First-principles data

Crystal & Case & Theory & Remark & Result \\
\hline
silicon substituted for nickel at the Σ11 (113)[1$\bar{1}$0] symmetrical tilt grain boundary in fluorite-structured NiSi$_{2}$ & interface area per antisite atom A = 0.72 nm² & r2SCAN & not checked against measurements & Rice-Wang change in the work of separation per antisite atom (negative if embrittling) (antisite atom at its most stable site on either fracture surface) -1.22 eV; change in the work of separation per area (antisite atom at its most stable site on either fracture surface) -0.27 J/m²; free-surface segregation energy from a substitutional site in bulk NiSi2 (negative if bound) (antisite atom at its most stable site on either fracture surface) -1.83 eV \\
Al substituting for Cu at the metastable form of the coincidence interface of Al-terminated θ-CuAl2(001) with Ta-terminated WC-type TaN(0001) & single antisite per 1.08 nm², domain-matched 3:15 in surface cells, rotated 15°, residual strain of 0.1% and -3.7% in the TaN & r2SCAN & this method missed its lab check; an idealized interface, with no sites tried inside the TaN; the clean interface may be only metastable; the fracture surfaces are metastable; a lower, rearranged form on a fracture surface isn't counted; the host has moments that may be an artifact; the conductor would break within itself first & Rice-Wang change in the work of separation per antisite atom (negative if embrittling) (antisite atom on the CuAl2 fracture surface) 0.54 eV; change in the work of separation per area (antisite atom on the CuAl2 fracture surface) 0.08 J/m² \\
Si substituting for W at the coincidence interface of tetragonal WSi$_{2}$(110) with Ta-terminated WC-type TaN(0001) & single antisite per 0.71 nm², domain-matched 4:9 in surface cells, rotated 0.2°, residual strain of 3.1% and 2.3% in the TaN & RPBE & the same calculation in r2SCAN missed its lab check; an idealized interface, with no sites tried inside the TaN; the conductor would break within itself first & Rice-Wang change in the work of separation per antisite atom (negative if embrittling) (antisite atom on the WSi2 fracture surface) -0.71 eV \\
Cu on the Al site at the (112)[1$\bar{1}$0] symmetric tilt grain boundary in θ-CuAl$_{2}$ & interface area per antisite atom A = 0.83 nm² & r2SCAN & not checked against measurements; the fracture surfaces are metastable & Rice-Wang change in the work of separation per antisite atom (negative if embrittling) (antisite atom left where the cleavage finds it) 0.50 eV; change in the work of separation per area (antisite atom left where the cleavage finds it) 0.10 J/m²; free-surface segregation energy from a substitutional site in bulk CuAl2 (negative if bound) (antisite atom left where the cleavage finds it) -0.24 eV \\
Si substituting for Co at the coincidence interface of B20 CoSi(001) with Ta-terminated WC-type TaN(0001) & single antisite per 1.54 nm², domain-matched 8:21 in surface cells, rotated 0°, residual strain of -0.5% and -1.5% in the TaN & r2SCAN & this method missed its lab check; an idealized interface, with no sites tried inside the TaN; the host has moments that may be an artifact; the interface was relaxed in a higher electronic state; the conductor would break within itself first & Rice-Wang change in the work of separation per antisite atom (negative if embrittling) (antisite atom on the TaN fracture surface) -0.82 eV; change in the work of separation per area (antisite atom on the TaN fracture surface) -0.09 J/m² \\
Si substituting for Mo at the coincidence interface of tetragonal MoSi2(110) with bcc Ta(110) & one antisite defect in every 1.06 nm², 3:7 surface cells coincident, 24.7° twist, Ta lattice strained by 1.4% and -3.1% & PBEsol & the same calculation in r2SCAN missed its lab check; an idealized interface, with no sites tried inside the Ta; the conductor would break within itself first & Rice-Wang change in the work of separation per antisite atom (negative if embrittling) (antisite atom on the MoSi2 fracture surface) -1.40 eV \\
Ti substituting for Si at the coincidence interface of C54 TiSi2(001) with bcc Ta(110) & one antisite atom per 1.18 nm², matched at 6:15 surface cells, rotated by 10.7°, Ta strained by 1.6% and 0.2%, with a the shortest axis and c the longest & PBEsol & the same calculation in r2SCAN missed its lab check; an idealized interface, with no sites tried inside the Ta; the conductor would break within itself first & Rice-Wang change in the work of separation per antisite atom (negative if embrittling) (antisite atom on the TiSi2 fracture surface) 0.13 eV \\
Si replacing Mo at the (114)[1$\bar{1}$0] STGB in C11b MoSi$_{2}$ & interface area per antisite atom A = 0.81 nm² & PBEsol & not checked against measurements; the fracture surfaces are metastable & Rice-Wang change in the work of separation per antisite atom (negative if embrittling) (antisite atom at its most stable site on either fracture surface) -3.49 eV \\
Sc substituting for Al at the coincidence interface of Al3Sc(111) with N-terminated WC-type TaN(0001) & one antisite atom per 0.87 nm², matched at 1:4 surface cells, rotated by 0°, TaN strained by -1.6% and -1.6% & RPBE & the same calculation in r2SCAN missed its lab check; an idealized interface, with no sites tried inside the TaN; the conductor would break within itself first; the fracture surfaces are metastable & Rice-Wang change in the work of separation per antisite atom (negative if embrittling) (antisite atom on the TaN fracture surface) -2.25 eV \\
Si-for-Ni substitution at the (101) twin interface in MnP-type NiSi & interface area per antisite atom A = 1.01 nm² & PBEsol & not checked against measurements; the fracture surfaces are metastable & Rice-Wang change in the work of separation per antisite atom (negative if embrittling) (antisite atom left where the cleavage finds it) -0.73 eV \\
Si replacing W at the (103)[010] STGB in C11b WSi$_{2}$ & interface area per antisite atom A = 1.00 nm² & RPBE & not checked against measurements & Rice-Wang change in the work of separation per antisite atom (negative if embrittling) (antisite atom at its most stable site on either fracture surface) -3.08 eV \\
Al-site Ru at the [1$\bar{1}$0] symmetric tilt Σ3 (112) grain boundary in CsCl-type RuAl & interface area per antisite atom A = 0.87 nm² & RPBE & not checked against measurements & Rice-Wang change in the work of separation per antisite atom (negative if embrittling) (antisite atom left where the cleavage finds it) 0.75 eV \\
Σ5 (310)[001] symmetric tilt CSL boundary in L1₂ Al$_{3}$Sc with Sc substituted by Al & interface area per antisite atom A = 1.06 nm² & RPBE & not checked against measurements & Rice-Wang change in the work of separation per antisite atom (negative if embrittling) (antisite atom at its most stable site on either fracture surface) -0.52 eV \\
Ti-site Si at the coherently matched interface of TiSi$_{2}$(001) (C54 structure) with SiO$_{2}$(0001) (α-quartz, O termination) & antisite coverage of one per 0.59 nm², surface unit cells matched 1:1, relative rotation 0.1°, -2.9% and -3.4% strain on SiO$_{2}$, a < b < c setting & RPBE & the same calculation in r2SCAN missed its lab check; an idealized interface, with no sites tried inside the SiO2; the conductor would break within itself first; the fracture surfaces are metastable; the bare oxygen-rich face may have a lower form & Rice-Wang change in the work of separation per antisite atom (negative if embrittling) (antisite atom on the TiSi2 fracture surface) -1.41 eV \\
W substituting for Si at the coincidence interface of tetragonal WSi2(110) with Ti-terminated TiN(111) & one antisite atom per 0.71 nm², matched at 4:9 surface cells, rotated by 0.2°, TiN strained by 1.2% and 0.4% & RPBE & the same calculation in r2SCAN missed its lab check; an idealized interface, with no sites tried inside the TiN; the conductor would break within itself first & Rice-Wang change in the work of separation per antisite atom (negative if embrittling) (antisite atom on the TiN fracture surface) 2.44 eV \\
Ni-site Al at the [1$\bar{1}$0] symmetric tilt Σ3 (111) grain boundary in CsCl-type NiAl & interface area per antisite atom A = 0.57 nm² & PBEsol & not checked against measurements; a lower, rearranged form isn't counted & Rice-Wang change in the work of separation per antisite atom (negative if embrittling) (antisite atom at its most stable site on either fracture surface) -1.17 eV \\
Ti substituting for Si at the coincidence interface of C54 TiSi2(001) with Ru(0001) & one antisite atom per 0.79 nm², matched at 1:3 surface cells, rotated by 29.9°, Ru strained by 2% and 1.4%, with a the shortest axis and c the longest & r2SCAN & this method missed its lab check; an idealized interface, with no sites tried inside the Ru; the conductor would break within itself first & Rice-Wang change in the work of separation per antisite atom (negative if embrittling) (antisite atom on the TiSi2 fracture surface) -0.79 eV; change in the work of separation per area (antisite atom on the TiSi2 fracture surface) -0.16 J/m² \\
Si substituting for Co at the coincidence interface of B20 CoSi(001) with TiN(001) & one antisite atom per 0.77 nm², matched at 4:9 surface cells, rotated by 0°, TiN strained by -2.4% and -2.4% & r2SCAN & this method missed its lab check; an idealized interface, with no sites tried inside the TiN; the host has moments that may be an artifact; the interface was relaxed in a higher electronic state & Rice-Wang change in the work of separation per antisite atom (negative if embrittling) (antisite atom on the CoSi fracture surface) -0.44 eV; change in the work of separation per area (antisite atom on the CoSi fracture surface) -0.09 J/m² \\
NiAl(110)/SiO$_{2}$(0001) coincidence interface (α-quartz, O-terminated), Ni on Al site & single antisite per 1.74 nm², domain-matched 15:8 in surface cells, rotated 30°, residual strain of 2.9% and 0.8% in the SiO$_{2}$ & PBEsol & the same calculation in r2SCAN missed its lab check; an idealized interface, with no sites tried inside the SiO2; the partner has distorted; the conductor would break within itself first; the fracture surfaces are metastable; the bare oxygen-rich face may have a lower form & Rice-Wang change in the work of separation per antisite atom (negative if embrittling) (antisite atom on the NiAl fracture surface) -0.39 eV \\
Ni substituting for Al at the coincidence interface of NiAl(110) with bcc Ta(110) & one antisite atom per 0.70 nm², matched at 2:3 surface cells, rotated by 0°, Ta strained by 0.1% and 0.1% & r2SCAN & this method missed its lab check; an idealized interface, with no sites tried inside the Ta; the conductor would break within itself first & Rice-Wang change in the work of separation per antisite atom (negative if embrittling) (antisite atom on the NiAl fracture surface) 0.35 eV; change in the work of separation per area (antisite atom on the NiAl fracture surface) 0.08 J/m² \\
Si substituting for Mo at the coincidence interface of tetragonal MoSi2(110) with TiN(001) & one antisite atom per 1.06 nm², matched at 6:12 surface cells, rotated by 1.7°, TiN strained by 2.7% and -3.8% & r2SCAN & this method missed its lab check; an idealized interface, with no sites tried inside the TiN & Rice-Wang change in the work of separation per antisite atom (negative if embrittling) (antisite atom on the MoSi2 fracture surface) -1.08 eV; change in the work of separation per area (antisite atom on the MoSi2 fracture surface) -0.16 J/m² \\
Si substituting for W at the coincidence interface of tetragonal WSi2(110) with Si-terminated 3C-SiC(111) & single antisite per 0.71 nm², domain-matched 4:9 in surface cells, rotated 0.2°, residual strain of -1.7% and -2.5% in the SiC & PBEsol & the same calculation in r2SCAN missed its lab check; an idealized interface, with no sites tried inside the SiC & Rice-Wang change in the work of separation per antisite atom (negative if embrittling) (antisite atom on the WSi2 fracture surface) -1.75 eV \\
Si substituting for Ti at the coincidence interface of C54 TiSi2(001) with Ti-terminated TiN(111) & antisite coverage of one per 1.38 nm², surface unit cells matched 7:19, relative rotation 4.2°, -3.1% and -3.6% strain on TiN, a < b < c setting & r2SCAN & this method missed its lab check; an idealized interface, with no sites tried inside the TiN; the host has moments that may be an artifact; the interface was relaxed in a higher electronic state; the conductor would break within itself first & Rice-Wang change in the work of separation per antisite atom (negative if embrittling) (antisite atom on the TiN fracture surface) -0.30 eV; change in the work of separation per area (antisite atom on the TiN fracture surface) -0.03 J/m² \\
Si on a Co site at the Σ5 (310)[001] symmetric tilt grain boundary of CaF2-type CoSi$_{2}$ & interface area per antisite atom A = 0.89 nm² & RPBE & not checked against measurements; the host has moments that may be an artifact; the fracture surfaces are metastable & Rice-Wang change in the work of separation per antisite atom (negative if embrittling) (antisite atom left where the cleavage finds it) -0.71 eV \\
Si substituting for Mo at the coincidence interface of tetragonal MoSi2(110) with β-Si3N4(0001) & one antisite atom per 0.53 nm², matched at 3:1 surface cells, rotated by 29.9°, Si3N4 strained by 3.1% and 2.8% & r2SCAN & this method missed its lab check; an idealized interface, with no sites tried inside the Si3N4; the two sides sheared, so it depends on the coverage; the fracture surfaces are metastable & Rice-Wang change in the work of separation per antisite atom (negative if embrittling) (antisite atom on the MoSi2 fracture surface) 0.35 eV; change in the work of separation per area (antisite atom on the MoSi2 fracture surface) 0.11 J/m² \\
Si-for-Co substitution at the B20 CoSi(001)//O-terminated α-quartz SiO$_{2}$(0001) coincidence interface & single antisite per 1.54 nm², domain-matched 8:7 in surface cells, rotated 0°, residual strain of 2.9% and 1.8% in the SiO$_{2}$ & PBEsol & the same calculation in r2SCAN missed its lab check; an idealized interface, with no sites tried inside the SiO2; the partner has distorted; the host has moments that may be an artifact; the interface was relaxed in a higher electronic state; the conductor would break within itself first; the fracture surfaces are metastable; the bare oxygen-rich face may have a lower form & Rice-Wang change in the work of separation per antisite atom (negative if embrittling) (antisite atom on the CoSi fracture surface) 0.00 eV \\
RhAl(110)/SiO$_{2}$(0001) coincidence interface (α-quartz, O-terminated), Rh on Al site & single antisite per 1.25 nm², domain-matched 10:6 in surface cells, rotated 0°, residual strain of 0.9% and -1.1% in the SiO$_{2}$ & r2SCAN & this method missed its lab check; an idealized interface, with no sites tried inside the SiO2; the partner has distorted; the conductor would break within itself first; the fracture surfaces are metastable; the bare oxygen-rich face may have a lower form & Rice-Wang change in the work of separation per antisite atom (negative if embrittling) (antisite atom on the RhAl fracture surface) -1.93 eV; change in the work of separation per area (antisite atom on the RhAl fracture surface) -0.25 J/m² \\
Ti_Si at the (113) twin boundary in C54 TiSi$_{2}$ & one antisite atom per 0.72 nm², with a the shortest axis and c the longest & r2SCAN & not checked against measurements; the fracture surfaces are metastable & Rice-Wang change in the work of separation per antisite atom (negative if embrittling) (antisite atom left where the cleavage finds it) 0.65 eV; change in the work of separation per area (antisite atom left where the cleavage finds it) 0.15 J/m²; free-surface segregation energy from a substitutional site in bulk TiSi2 (negative if bound) (antisite atom left where the cleavage finds it) -1.19 eV \\
Si substituting for Mo at the coincidence interface of tetragonal MoSi2(110) with Si-terminated 3C-SiC(111) & single antisite per 0.71 nm², domain-matched 4:9 in surface cells, rotated 0.1°, residual strain of -2% and -2.3% in the SiC & r2SCAN & this method missed its lab check; an idealized interface, with no sites tried inside the SiC & Rice-Wang change in the work of separation per antisite atom (negative if embrittling) (antisite atom on the MoSi2 fracture surface) -0.96 eV; change in the work of separation per area (antisite atom on the MoSi2 fracture surface) -0.22 J/m² \\
Si substituting for Ni at the coincidence interface of Si-terminated NiSi2(111) with Ti-terminated TiN(111) & single antisite per 0.88 nm², domain-matched 7:12 in surface cells, rotated 10.9°, residual strain of -2.8% and -2.8% in the TiN & r2SCAN & this method missed its lab check; an idealized interface, with no sites tried inside the TiN; the conductor would break within itself first & Rice-Wang change in the work of separation per antisite atom (negative if embrittling) (antisite atom on the TiN fracture surface) -0.08 eV; change in the work of separation per area (antisite atom on the TiN fracture surface) -0.01 J/m² \\
Al substituting for Ir at the Σ5 (310)[001] symmetric tilt grain boundary in IrAl with the CsCl structure & interface area per antisite atom A = 0.85 nm² & RPBE & not checked against measurements & Rice-Wang change in the work of separation per antisite atom (negative if embrittling) (antisite atom at its most stable site on either fracture surface) -1.21 eV \\
Si substituting for Co at the coincidence interface of B20 CoSi(001) with Ru(0001) & one antisite defect in every 0.96 nm², 5:15 surface cells coincident, 11.6° twist, Ru lattice strained by 2.5% and -1.4% & r2SCAN & this method missed its lab check; an idealized interface, with no sites tried inside the Ru; the host has moments that may be an artifact; the interface was relaxed in a higher electronic state; the conductor would break within itself first & Rice-Wang change in the work of separation per antisite atom (negative if embrittling) (antisite atom on the Ru fracture surface) -0.56 eV; change in the work of separation per area (antisite atom on the Ru fracture surface) -0.09 J/m² \\